Compound	Symmetry	System	Theory	Minimum N-Cu distance [Å]
Cu	Fm3̄m, cubic	Mn_Cu-N_i pair, separated by 1.85 Å, 4 host atoms adjacent to both, 5 Cu around N, 108-site supercell	r²SCAN	1.93